With a dielectric-dependent hybrid+SOC, we obtain for the junction between SrSnO3 and Pb0.5Ca0.5SnO3 (substrate: SrSnO3(001)) a hole barrier from the first layer into the second of -1.318 eV, a calculated first layer's gap of 4.281 eV and a calculated second layer's gap of 3.274 eV. With DFT-r2SCAN, we obtain for bismuth occupying the arsenic site at the boundary between the AlAs layer and the underlying GaAs(001) (0.78 × 10¹⁴ atoms per square centimeter) a segregation energy (from the interior of GaAs) of 0.00 eV, a segregation energy (from the interior of AlAs) of -0.38 eV and a shift of the band offsets (AlAs less GaAs) of 0.00 eV. Calculations on α-FeSi2 in contact with GaP(110) with r²SCAN with HSE06 band edges (remark: this method failed a lab check: a barrier's change between two contacts on one III–V crystal; this method failed a lab check: a barrier's change between two nitrides or other such compounds on Si or Ge) yield an electron barrier of 1.11 eV and a hole barrier of 1.12 eV. Calculations on Fm-3m Co2FeAl(110)/P-4m2 AlInP2(100) [zincblende (110)] with r²SCAN+rVV10 yield a shortest distance across of 2.30 Å and an interface dipole of 0.22 eV. Calculations on Al2O3 with a Re3Ti overlayer with DFT-r2SCAN (remark: a learned potential made the glass) yield a work function of the parted electrode of 3.738 eV and a unrelaxed work of separation of 2.873 J/m². With HSE06+SOC, we obtain for Si0.34375Ge0.65625/Si0.6875Ge0.3125 on Si0.5625Ge0.4375(001) an electron barrier from the first layer into the second of -0.257 eV, a hole barrier from the first layer into the second of 0.309 eV, a calculated first layer's gap of 0.879 eV and a calculated second layer's gap of 0.931 eV. With r²SCAN+rVV10, we obtain for Cmcm ZrSi2(021) on R-3m TlBiS2(0001) (remark: this method failed a lab check: work of separation) a work of separation of 0.41 J/m². Calculations on an I4/mmm K2MgH4(001)/P42/mnm TiO2(100) junction with r²SCAN+rVV10 with HSE06 band edges yield a valence offset (film less substrate) of 2.52 eV and a conduction offset (film less substrate) of 3.75 eV. With DFT-r2SCAN, we obtain for ScSn2 in contact with Si(110) an interface energy of 0.52 J/m². With r²SCAN with HSE06 band edges, we obtain for NbO in contact with AlN(0001) (remark: this method failed its lab check) an electron barrier of 2.10 eV and a hole barrier of 3.50 eV. Calculations on monolayer GeSe on Ir(110) with r²SCAN+rVV10 with HSE06 band edges (remark: the sheet didn't stay whole; this method failed a lab check: a barrier's change between two contacts, against spectra) yield an electron barrier of 1.092 eV and a hole barrier of 0.778 eV. Calculations on the GaP/Hf2Sc2O7 interface with dielectric-dependent PBE0 (remark: a learned potential made the glass; this method failed its lab check) yield a calculated insulator gap of 6.079 eV. With DFT-r2SCAN, we obtain for WIr in contact with GaN(000-1) an interface energy of 2.56 J/m². With r²SCAN+rVV10, we obtain for Pm-3m YAg(110)/I41/amd TiO2(101) (remark: this method failed a lab check: work of separation) a work of separation of 2.47 J/m². Calculations on HfO2 with a crystalline Ta3Hf overlayer, interfacial oxygen 4.5 nm⁻² with r²SCAN with HSE06 band edges (remark: a learned potential made the glass; doubtful) yield a hole barrier of 4.271 eV. Calculations on P212121 Ag2GeO3(001)/P21/m Zn3Mo2O9(10-2) with r²SCAN+rVV10 yield a work of separation of 1.05 J/m², a shortest distance across of 1.87 Å and an interface dipole of 0.41 eV. With HSE06 with r²SCAN's spin-orbit shift, we obtain for HfS2 on ZrNCl a calculated lower sheet's gap of 2.881 eV and a calculated upper sheet's gap of 2.007 eV. With r²SCAN+rVV10, we obtain for Pnnm NiSb2(101) on Pm-3m BaNbO3(100) a work of separation of 1.31 J/m², a shortest distance across of 3.47 Å and a contact potential of 2.43 eV. With r²SCAN+rVV10, we obtain for P-4m2 AlGaAs2(100) [zincblende (110)] on P-4m2 Si3Ge(112) [diamond structure (110)], fit 2 (remark: not checked against measurements) a valence offset (film less substrate) of -0.48 eV and a conduction offset (film less substrate) of 0.44 eV. With DFT-r2SCAN, we obtain for the InGaAs2/Ge0.1Si0.9O2 interface (remark: a learned potential made the glass; this method failed its lab check) an insulator density of 2.433 g/cm³ and an insulator's optical permittivity of 2.197. Calculations on I4/mmm Pt2Si(112)/R3m BaTiO3(11-20) with r²SCAN+rVV10 (remark: this method failed a lab check: work of separation) yield a work of separation of 1.23 J/m². With r²SCAN+rVV10 with HSE06 band edges, we obtain for Pd(001) on LaAlO3(10−14) (rhombohedral perovskite structure) an electron barrier of 2.22 eV. With r²SCAN+rVV10, we obtain for Fd-3m C(100)/P4/mmm TiAl(110), which rearranged (remark: this method missed its lab check) a static permittivity of the film along the normal of 5.81. Calculations on R3m InSe(0001)/P42/mnm MgF2(101) with r²SCAN+rVV10 yield a work of separation of 0.22 J/m², a shortest distance across of 2.97 Å and an interface dipole of -0.33 eV.